Within DFT (r2SCAN), Rh self-diffusion along the coincidence interface of Rh(111) with bcc Ta(110) (coincidence lattice with 6:5 surface cells, θ = 19.5°, ε(Ta) = -0.4%, -2.4%) (remark: this method missed its lab check; an idealized interface; metastable, as the host can rebuild around the defect; the defect probably lies lower away from the interface) is found to have a formation energy of the Rh self-interstitial of 3.91 eV.
Rh self-diffusion along the coincidence interface of Rh(111) with Si-terminated 3C-SiC(111) (lattices matched 4:3 by surface cells, in-plane rotation 30°, SiC lattice strained to fit by 0.7% and 0.7%) was studied in RPBE (remark: the same calculation in r2SCAN missed its lab check; an idealized interface; metastable, as the host can rebuild around the defect; may depend on the cell's width), where its formation energy of the Rh self-interstitial equals 2.85 eV.
Within RPBE, Rh self-diffusion along the coincidence interface of Rh(111) with O-terminated α-quartz SiO2(0001) (lattices matched 13:4 by surface cells, in-plane rotation 13.9°, SiO2 lattice strained to fit by -1.5% and -1.5%) (remark: the same calculation in r2SCAN missed its lab check; an idealized interface; metastable, as the host can rebuild around the defect) is found to have a formation energy of the Rh self-interstitial of 1.10 eV.